Computed values

PBEsol predicts that Cu3CdZn2S6 in P3m1 has an E_form of -0.44 eV atom⁻¹. LDA gives Zn₅CaO₆ in P31m (remark: doubtful: it includes the strain energy of another functional's geometry) an E_form of -1.99 eV atom⁻¹. r2SCAN+D3(BJ)-ATM gives La2Hf2O7 in C2/m an E_form of -3.69 eV atom⁻¹. PET-OMAD-S (machine-learned potential) predicts that TiCs₂Cl₆ in Fm3̄m has an E_form of -1.92 eV atom⁻¹. Experiment gives it a formation enthalpy of -1797 kJ/mol. LDA predicts that NbZrAs₂ in P6̄m2 (remark: doubtful: it includes the strain energy of another functional's geometry) has an E_form of -0.86 eV atom⁻¹. r2SCAN gives Pt₂NbAl in P4/mmm an E_form of -0.88 eV atom⁻¹. rVV10 gives Pb₂GeO₄ in P1 an E_form of -1.29 eV atom⁻¹. WC gives Nb3Pd in Cmmm (remark: doubtful: it includes the strain energy of another functional's geometry) an E_form of -0.18 eV atom⁻¹.